{"formula": "AlN(10-10), with one OH on each top Al and one H on each top N", "case": "band of the rock of CH3 bonded to Si (mixed with the antisymmetric Si-C stretch of CH3 bonded to Si; the lower in wavenumber of 2 such; 2 modes per cell) at the reacting site after the step O-H* + SiMe3(NMe2) → O-SiMe3* + HNMe2, 0.9 nm² cell", "xc": "PBEsol", "remark": "not checked against measurements; the product may have lower forms; rough, from few k-points", "infrared intensity (per cell, summed over both in-plane directions) [km/mol]": 57}
{"formula": "4H-silicon carbide", "case": "O–vacancy complex (O_C–V_C), on the hexagonal site of C and the quasi-cubic site of C, net spin 1 μB at charge +1 and 0 μB at charge 0", "xc": "r2SCAN", "remark": "such values missed their lab check", "relaxation energy (charge +1, from the geometry of charge 0) [eV]": 0.45, "Huang Rhys factor (charge +1, from the geometry of charge 0)": 9.0, "effective phonon energy (charge +1, along the +1/0 configuration coordinate) [meV]": 44, "relaxation energy (charge 0, from the geometry of charge +1) [eV]": 0.51, "Huang Rhys factor (charge 0, from the geometry of charge +1)": 9.1, "effective phonon energy (charge 0, along the +1/0 configuration coordinate) [meV]": 50}
{"formula": "beta-Si3N4", "sg": "P63/m", "case": "Hf on Si's site next to a vacancy of N, in its lowest form at each charge", "xc": "HSE06", "remark": "not checked against measurements", "lowest principal value of the elastic dipole (positive if it expands the crystal) (charge +1, Fermi level at the valence band top) [eV]": 1.6, "middle principal value of the elastic dipole (positive if it expands the crystal) (charge +1, Fermi level at the valence band top) [eV]": 9.1, "highest principal value of the elastic dipole (positive if it expands the crystal) (charge +1, Fermi level at the valence band top) [eV]": 13.7}
{"formula": "the third transition state in the aqueous cleavage of the Si-As bond of SiF3-AsH2 (a cluster model of arsenic-doped silicon) by OH⁻", "case": "3 further explicit waters, etchant at 1 mol/L, associative path; at this point: H transfer", "xc": "ωB97M-V/SMD//B3LYP-D4", "intrinsic atomic orbital charge on the central Si [e]": 2.10, "intrinsic atomic orbital charge on the leaving As [e]": -0.71}
{"formula": "monoclinic Al7 B1 N8", "sg": "Cm, No. 8", "case": "Fe-on-B substitution, an ordered alloy", "xc": "DD-RSH-CAM", "remark": "this method missed its lab check", "highest stable charge [e]": 1}
{"formula": "germanium-I", "case": "S–Si complex (S_Ge–Si_Ge), at the measured lattice, charge +1, spin 1/2, about Cs symmetry, nucleus: Ge with 4 Ge at 2.44 to 2.45 Å, 6.09 Å from the atom with the most spin", "xc": "HSE06", "remark": "the isotropic part lacks core polarization", "principal ⁷³Ge hyperfine value (smallest in size) [MHz]": -10.4, "principal ⁷³Ge hyperfine value (middle in size) [MHz]": -10.5, "principal ⁷³Ge hyperfine value (largest in size) [MHz]": -14.1}
{"formula": "gaseous Ni(OMe)", "case": "name: methoxonickel", "xc": "binary-encounter-Bethe (BEB) theory on G0W0 levels//ωB97X-D3(BJ)", "remark": "not checked against measurements", "peak total electron-impact ionization cross section [Å²]": 9.70, "electron energy at the peak of the ionization cross section [eV]": 95}
{"formula": "α-cristobalite SiO2(101) at a hydroxyl coverage of 4.9 nm⁻² (one OH per silanol Si)", "case": "reaction O-SnMe3* + H2O → O-SnMe2(OH)* + CH4 (co-reactant's ligand exchange; following O-H* + SnMe4 → O-SnMe3* + CH4; the grafted Sn is bonded to one O of the surface), 1.63 nm² cell", "xc": "HSE06-D3(BJ)//r2SCAN+rVV10 with a ωB97M-V cluster correction", "remark": "not checked against measurements", "adsorption energy before reaction (negative if bound) [eV]": -0.73, "reaction energy (from the separated reactants to the separated products) [eV]": -0.84, "reaction energy (from the separated reactants to the adsorbed products, before desorption) [eV]": -0.95, "desorption energy of the gaseous product [eV]": 0.11}